Computed values

An O atom (neighbours Ga at 1.94 Å (which has 5 O), In at 2.11 Å (5 O), In at 2.13 Å (5 O)) in amorphous 4:1:1 indium-gallium-zinc oxide (defect-free, quenched sample 5, 1 eV broadening, energy scale calibrated to ZnO's measured peak) was studied in r2SCAN with a full core hole (remark: such values missed their lab check; a learned potential made the glass), where its onset of the O K-edge absorption (where the cross-section reaches 0.25 Mb) equals 531.03 eV, its centroid of the O K-edge absorption (over 528 to 548 eV) equals 538.51 eV, its peak energy of the O K-edge absorption (1st of 5 peaks) equals 532.0 eV, its peak energy of the O K-edge absorption (2nd of 5 peaks) equals 533.9 eV, its peak energy of the O K-edge absorption (3rd of 5 peaks) equals 535.7 eV and its peak energy of the O K-edge absorption (4th of 5 peaks) equals 539.2 eV. The etch step HF(g) → F (on 1 In) + H (on 1 As) (HF splitting its H-F bond, starting over In and As) on bare (110)-oriented InAs substrate (1.57 nm² cell) was studied in HSE06-D3(BJ)//r2SCAN+rVV10 (remark: not checked against measurements), where its adsorption energy before reaction (negative if bound) equals -0.50 eV, its reaction energy (from the separated reactants to the product) equals -0.29 eV and its energy of the same dissociation (from the separated reactants to its lowest product found, which may be bonded otherwise than in the equation) equals -0.51 eV. Within HSE06 on r2SCAN+rVV10 geometries, W-doped 2H-MoS2 (P63/mmc) with 4.17% of Mo sites substituted (7.7×10²⁰ cm⁻³) (bulk layered crystal, periodic array of neutral dopants, at the undoped r2SCAN+rVV10 lattice, no spin-orbit coupling) (remark: not checked against measurements) is found to have a shift of the valence band edge on doping (aligned at the host's cores) of 0.002 eV, a spectral weight kept by the valence band edge of 100 %, a share of the valence band edge on W of 2.1 %, a shift of the conduction band edge on doping (aligned at the host's cores) of 0.003 eV, a spectral weight kept by the conduction band edge of 94 % and a share of the conduction band edge on W of 0.9 %. An O atom (bonded to 1 In and 3 Zn; 2.87 Å from the defect) at an O vacancy with one H 2.6 Å away (charge +1; as H on metal; the missing O was bonded to 1 In and 3 Zn; the metals nearest to the vacant site are Zn at 2.4 Å, Zn at 2.6 Å, Zn at 2.7 Å, In at 2.9 Å and Zn at 3.1 Å) in a-InZnO (In:Zn = 1:5) was studied in LAK on r2SCAN geometries (remark: such values missed their lab check; a learned potential made the glass; includes a lasting rearrangement of the glass; the sign means little, as η is near 1), where its quadrupole coupling C_Q of ¹⁷O equals -1.88 MHz. layered hexagonal (held flat) GaN with Li on 8.33% of the cation sites and Hf on 16.7% of the cation sites (stress-free, one quasi-random Ga36Hf8Li4N48 cell) was studied in DFT-PBEsol (remark: not checked against measurements), where its energy relative to the wurtzite phase equals 245.1 meV per formula unit. Within r2SCAN+rVV10, a gain peak (mostly the Si-H stretch of SiH bonded to three Si) in the infrared difference spectrum (after less before, reacting groups only, field normal to the surface, 20 cm-1 line width) of the step Ge2H6(g) → GeH3* + GeH3* (at two bonded surface atoms (bare Ge and bare Ge)) on otherwise H-covered Si(110) (1.3 nm² cell) (remark: not checked against measurements; the product may have lower forms) is found to have an infrared intensity gained (per cell, as that of one line of the same height) of 5.8 km/mol. Within PBEsol ΔSCF on r2SCAN geometries, Mg on C's site next to Si on C's site in C (space group Fd-3m) (charge 0, atom: Si with 6 C at 1.82 to 2.27 Å and 1 Mg at 2.20 Å, part of the defect) (remark: such values missed their lab check; one k-point can split like atoms by about 0.3 eV; the frozen core may make Si's shifts 10 to 20% too large) is found to have a core-level Si 2p binding-energy shift (relative to Si on C's site at charge 0) of 0.34 eV. A Zn atom (bonded to 4 O at 1.90 to 2.02 Å) in a-GaZnO (Ga:Zn = 1:2) (defect-free, quenched sample 4) was studied in LAK on r2SCAN geometries (remark: such values missed their lab check; a learned potential made the glass), where its quadrupole coupling C_Q of ⁶⁷Zn equals 28.6 MHz.